Formula, Space group, Case, Functional, Result
MoPt2-type VPt2, -, biaxially strained by -0.75% in the (010) plane, PET-OMAD-S (machine-learned potential), lowest zone-centre optic mode frequency (negative when imaginary) 109.8 cm^-1
Ba3Ca2Bi2O2, P-4m2, -, HSE12s, lowest zone-centre optic mode frequency (negative when imaginary) -193.1 cm^-1
CS14, R-3m, under 3 GPa, BEEF-vdW, lowest zone-centre optic mode frequency (negative when imaginary) 33.29 cm^-1
Mo2RhCo, Pmmm, +1.2% uniaxial strain along [001], r²SCAN, lowest zone-centre optic mode frequency (negative when imaginary) 132.1 cm^-1
pyrite-type tin(IV) oxide, -, "+1% uniaxial deformation along [111], cell otherwise fixed", PET-MAD-S 1.6 (machine-learned potential), lowest zone-centre optic mode frequency (negative when imaginary) 109.0 cm^-1
Sc2CH2, P-3m1, biaxially strained by +0.5% in the (0001) plane, r²SCAN, lowest zone-centre optic mode frequency (negative when imaginary) 213.0 cm^-1
HfNb2O7, Pa-3, -, GGA-PBEsol, "lowest zone-centre optic mode frequency (negative when imaginary) 46.38 cm^-1; orientationally averaged electronic relative permittivity ε_r,∞ 3.499; n_avg (long-wavelength limit, mean over directions) 1.871; double refraction (n_e − n_o) 0.000"
CdHg2Se2Te, Imm2, -, PET-OMat-S (machine-learned potential), lowest zone-centre optic mode frequency (negative when imaginary) 21.65 cm^-1